compound; symmetry; theory; remark; result
Nb1 O6 Sr2 Tm1(1 0 0) surface; Imm2, No. 44; r²SCAN; perhaps lowered by a distortion; surface energy 1.1 J m-2
BaAgIn2Sn; I4mm; r²SCAN; -; bulk elastic modulus 46 GPa
B2 Fe7 Sc3; R-3m, No. 166; r²SCAN; -; net magnetization 1.1 μB/atom
In3 S6 Sb1; P21/m, No. 11; r²SCAN+rVV10; -; E_f -0.6 eV per atom
Y3WO7; C2221; r²SCAN; -; bulk elastic modulus 156 GPa
Na3Co2AlO6; P-3m1; r²SCAN+U; -; V/N 9 Å³ per atom
Ga2SnO4; Ama2; TASK; -; TASK-calculated energy separation between the lowest direct gap and the fundamental gap 0.04 eV
Ho6 S4 Zn1; Cmcm, No. 63; r²SCAN+rVV10; -; V/N 22 Å³ per atom